{"formula": "Sb4Sc5Se", "sg": "No. 71", "case": "neutral antisite Se on the Sb sublattice (SeSb) (site 2 of 2), supercell of 30 atoms", "xc": "DFT (r2SCAN)", "density of states within about 0.4 eV of the Fermi level [states/eV per atom]": 0.346}